We ran hybrid DFT (HSE06) on 1T-HfS2 (+1% (0001) biaxial strain) and found that its theoretical smallest valence-to-conduction band gap at the same k-point is 2.668 eV. We ran GW (G0W0@PBE) on tetragonal Mg2SiO4 (space group I4/mmm) and found that its theoretical smallest valence-to-conduction band gap at the same k-point is 6.522 eV. In experiments on Mg2SiO4 (forsterite, Pnma), the optical gap is 7.5 eV (single crystal, onset of absorption, possibly excitonic, band gap may be higher, optical transmission).